Within r²SCAN+rVV10, a nonpolar o-phase (Pbcn) HfO2 (110) film with 3 layers of metal ions and vacuum on both sides (indices in the a, b, c = 4.9, 5.7, 5.2 Å setting, adsorbate-free) (remark: the same calculation in HSE06 missed its lab check; the k-mesh can miss a band edge) is found to have an E_vac − E_VBM(bulk) averaged over both surfaces of 7.09 eV.